DFT results

With r2SCAN+rVV10, we obtain for monoclinic PuSO7Te in P21/c, monoclinic a dNN(S–O) of 1.46 Å, a dNN(Te–O) of 1.86 Å and a dNN(Pu–O) of 2.10 Å.
Calculations on monoclinic C9H16BNS in Cc, monoclinic with hybrid DFT (HSE06) yield a calculated minimum direct energy gap of 4.30 eV and a calculated energy gap including spin-orbit interaction of 4.26 eV.